With HSE06-D3(BJ)//r2SCAN+rVV10, we obtain for the reaction O-H* + O-Al(OMe)2* → (O)2Al(OMe)* + MeOH (later ligand exchange; following O-H* + Al(OMe)3 → O-Al(OMe)2* + MeOH; the grafted Al is bonded to one O and one OH of the surface) on SiO2 (amorphous, OH coverage 4.1 nm⁻²) (slab area 1.45 nm² per cell) (remark: one patch of a glass that a learned potential made) a position of the reacted slab's lowest empty electronic state relative to E_vac after release of any product gas of -1.75 eV. With r2SCAN+rVV10, we obtain for the reaction Si-H* + ZrI4 → Si-ZrI3* + HI (ligand exchange on a hydrogen-ended surface) on Si(100)-(2×1), with one H on each dimer atom (1.18 nm² cell) (remark: its k-points omit Γ, so the gap may be too wide) a position of the reacted slab's lowest empty electronic state relative to E_vac after release of any product gas of -3.99 eV. Calculations on the etch step (*Ge)2(*GeH)Ge(OH) + H2O(g) + NH3(g) → (*Ge)(*GeH)Ge(OH)2 + *GeH + NH3(g) (H2O breaking the Ge-Ge back bond, with NH3 as the proton's relay) on Ge(100)-(2×1), with one H on each dimer atom (1.28 nm² cell) with r2SCAN+rVV10 (remark: its k-points omit Γ, so the gap may be too wide) yield a bottom of the slab's unoccupied states relative to vacuum at the end of the step, with any evolved gas removed of -3.67 eV.